We ran vdW-DF-cx on the (100) face of La3AuAg3 intermetallic (Imm2) (slab thickness = 7.4 Å) and found that its electronic density of states near the Fermi level (within about 0.2 eV) is 0.877 states/eV per atom.

We ran r²SCAN on titanium lead oxide (Ti6Pb2O) (P-3m1) and found that its electronic density of states near the Fermi level (within about 0.2 eV) is 0.866 states/eV per atom.

When the (110) face of SrRh2SiGe (P4/nmm) (slab thickness = 4.2 Å) is calculated with r2SCAN+SOC (remark: doubtful), the electronic density of states near the Fermi level (within about 0.2 eV) is 0.502 states/eV per atom.

When the (110) face of cobalt zinc silicide (Co2ZnSi) (Fm-3m) (slab thickness = 5.9 Å) is calculated with GGA-PBEsol, the electronic density of states near the Fermi level (within about 0.2 eV) is 0.891 states/eV per atom.